Within GGA-PBEsol, neutral Va_Co in tetragonal PdCoCaGe2 [I-4m2, #119] (25-atom cell, from the pure elements) is found to have a ΔE_f of 0.75 eV.

Within OFR2, neutral Se_i in orthorhombic CuAsSe2 [Pnma, #62] (32-atom cell, from the pure elements) (remark: doubtful: it includes the strain energy of another functional's geometry) is found to have a ΔE_f of 0.88 eV.

Within GGA-PBEsol, neutral Va_Mg (next to 3 Au, 5 Ca and 4 Mg) in monoclinic GaAu2Mg3Ca2 [Cm, #8] (48-atom cell, from the pure elements) is found to have a ΔE_f of 1.39 eV.

Neutral Va_Pd (site 3 of 5) in tetragonal ZnPd14Sc [P4/mmm, #123] (32-atom cell, from the pure elements) was studied in r²SCAN, where its ΔE_f equals 1.45 eV.

A neutral N-on-C antisite (site 1 of 2) in Zr5C4N [Immm] (30-atom cell, from the pure elements) was studied in optB86b-vdW (remark: doubtful: it includes the strain energy of another functional's geometry), where its ΔE_f equals -2.13 eV.

Neutral O_i in scheelite-type VYO4 (24-atom cell, from the pure elements) was studied in HSE (remark: doubtful: it includes the strain energy of another functional's geometry), where its ΔE_f equals 2.09 eV.

Neutral Va_Hg (site 2 of 2) in rhombohedral Zn2HgS3 [R3, #146] (24-atom cell, from the pure elements) was studied in r²SCAN, where its ΔE_f equals 2.90 eV.

Within r²SCAN, a neutral Sn-on-Pb antisite (site 2 of 2) in Pb2CdSnS4 [Pmm2] (32-atom cell, from the pure elements) is found to have a ΔE_f of 0.59 eV.

Within SevenNet-0 (machine-learned potential), neutral Va_Se (next to 2 Cr and 1 Se) in monoclinic AuCrSe4 [P2/m, #10] (24-atom cell, from the pure elements) is found to have a ΔE_f of 0.81 eV.

Within optPBE-vdW, neutral Zn_V (7-fold site) in orthorhombic V2ZnO6 [Amm2, #38] (36-atom cell, from the pure elements) (remark: doubtful: it includes the strain energy of another functional's geometry) is found to have a ΔE_f of 9.44 eV.

A neutral As vacancy (site 3 of 4) in Al3As2Sb [Pm] (48-atom cell, from the pure elements) was studied in PBEsol+D3(BJ) (remark: doubtful: it includes the strain energy of another functional's geometry), where its ΔE_f equals 4.07 eV.

Within PET-OMAD-S (machine-learned potential), neutral Se_i in trigonal Mo3NbSe6Te2 [P3m1, #156] (36-atom cell, from the pure elements) (remark: doubtful: it includes the strain energy of another functional's geometry) is found to have a ΔE_f of 0.87 eV.

A neutral Bi-on-Cd antisite (site 2 of 2) in CdBiSb [P1] (36-atom cell, from the pure elements) was studied in r²SCAN-L (remark: doubtful: it includes the strain energy of another functional's geometry), where its ΔE_f equals 0.23 eV.

Within MACE-MPA-0 (machine-learned potential), neutral Va_Zr (15-fold site) in monoclinic FeZr10Sb5 [C2, #5] (32-atom cell, from the pure elements) is found to have a ΔE_f of 2.01 eV.

Within BEEF-vdW, a neutral Pd-on-Ti antisite (site 1 of 2) in Ti2Pt3Pd3 [P63/mmc] (48-atom cell, from the pure elements) (remark: doubtful: it includes the strain energy of another functional's geometry) is found to have a ΔE_f of 2.95 eV.

Within r²SCAN+D3(BJ), a neutral O vacancy (3-fold site) in CuSO3 [C2/m] (30-atom cell, from the pure elements) (remark: doubtful: it includes the strain energy of another functional's geometry) is found to have a ΔE_f of 2.78 eV.

A neutral Au-on-Cu antisite in AuCuIn4 [P4/mmm] (24-atom cell, from the pure elements) was studied in HSE (remark: doubtful: it includes the strain energy of another functional's geometry), where its ΔE_f equals -0.58 eV.

Neutral Va_Ta (site 3 of 5) in monoclinic ordered Ta0.875Nb0.125C [P2/m, #10] (32-atom cell, from the pure elements) was studied in r²SCAN-L (remark: doubtful: it includes the strain energy of another functional's geometry), where its ΔE_f equals 3.76 eV.

A neutral Al-on-P antisite (site 2 of 2) in GaAl5N4P2 [Cm] (24-atom cell, from the pure elements) was studied in HSE (remark: doubtful: it includes the strain energy of another functional's geometry), where its ΔE_f equals 4.37 eV.

Within PET-OMat-S (machine-learned potential), neutral Va_Sc in cubic IrRuTaSc [F-43m, #216] (32-atom cell, from the pure elements) is found to have a ΔE_f of 2.18 eV.

Within PET-OMAD-S (machine-learned potential), neutral Al_Ge in trigonal Al6CoGe2 [P31m, #157] (27-atom cell, from the pure elements) is found to have a ΔE_f of 0.34 eV.

Within SevenNet-l3i5 (machine-learned potential), neutral Se_Pd (site 2 of 2) in monoclinic Pd3PtSe8 [C2/m, #12] (36-atom cell, from the pure elements) (remark: doubtful: it includes the strain energy of another functional's geometry) is found to have a ΔE_f of 1.04 eV.

Neutral Va_Pd in tetragonal SnGaZn2Pd4 [P4/mmm, #123] (32-atom cell, from the pure elements) was studied in MACE-MPA-0 (machine-learned potential), where its ΔE_f equals 1.06 eV.

Neutral Va_Ir (site 2 of 2) in tetragonal Ir3Mn [I4/mmm, #139] (32-atom cell, Mn-rich) was studied in GGA-PBEsol, where its ΔE_f equals 2.24 eV.

Within HSE, neutral Va_S in tetragonal Hg4S2SeTe [I-42m, #121] (32-atom cell, from the pure elements) (remark: doubtful: it includes the strain energy of another functional's geometry) is found to have a ΔE_f of 0.91 eV.

Neutral Va_Ca (site 2 of 3) in monoclinic Ca5As4P4 [C2/m, #12] (26-atom cell, from the pure elements) was studied in r²SCAN, where its ΔE_f equals 5.05 eV.

Within GGA-PBEsol, neutral Va_Fe in cubic Fe4VSc [F-43m, #216] (24-atom cell, from the pure elements) (remark: doubtful) is found to have a ΔE_f of 2.10 eV.

A neutral Br-on-La antisite in La2GeBr2 [P-3m1] (35-atom cell, from the pure elements) was studied in rVV10, where its ΔE_f equals 2.44 eV.

A neutral Pb vacancy (site 3 of 4) in Pb4Sn3S7 [Imm2] (28-atom cell, from the pure elements) was studied in GGA-PBEsol, where its ΔE_f equals 1.55 eV.

Neutral Al_Hf (6-fold site) in hexagonal AlHf3N2 [P63/mmc, #194] (48-atom cell, from the pure elements) was studied in GGA-PBEsol, where its ΔE_f equals 2.66 eV.

Neutral Va_Bi in tetragonal Bi2Pd9Pt [P4/mmm, #123] (24-atom cell, from the pure elements) was studied in GGA-PBEsol, where its ΔE_f equals 2.81 eV.

Within MACE-MPA-0 (machine-learned potential), neutral Va_O (site 3 of 4) in orthorhombic ordered Mg0.5Zn0.5O [Cmmm, #65] (24-atom cell, from the pure elements) is found to have a ΔE_f of 5.28 eV.